DFT results

Task: estimate the r2SCAN result for BiSiAsO6 (P312).
Answer: magnetization M 0.0 Bohr magnetons per atom

Task: estimate the r2SCAN+U, scaled to measurement result for Ag2MgI4 (I-4) (ion: Mn2+).
Answer: photoluminescence (PL) emission energy of divalent manganese from r2SCAN with a Hubbard U correction 2.27 eV